Simulation summary

Calculations on a neutral Sn atom on Si's site in clean Si(001)-(2×1) under −1.5% biaxial strain (surface supercell of 2.29 nm²) with r2SCAN+rVV10 yield a d_avg of the Sn–host bonds with Sn in atomic layer 6 of 2.52 Å and a mean length of the Sn atom's bonds to the host (in the ninth atomic layer) of 2.51 Å.